DFT results

Calculations on CuScOSe (#129) with r2SCAN yield a distance to the next valence band of 0.00 eV.

With r2SCAN+rVV10, we obtain for C3H3Cu3I3N3 (Pnma) a distance to the next valence band of 0.00 eV.

With r2SCAN, we obtain for Cs4CdZnSn2 (C2/m) a distance to the next valence band of 0.45 eV.

With r2SCAN+rVV10, we obtain for RbKSe2 (P-62m) a distance to the next valence band of 0.00 eV.

With r2SCAN, we obtain for NaCd2Zn2As3 (#166) a distance to the next valence band of 0.00 eV.

Calculations on In2AlAsSe3 (#8) with r2SCAN+rVV10 yield a distance to the next valence band of 0.58 eV.

With r2SCAN, we obtain for RbRhH4 (#2) a distance to the next valence band of 0.07 eV.

Calculations on CsCdHSe2 (#67) with r2SCAN+rVV10 yield a distance to the next valence band of 0.04 eV.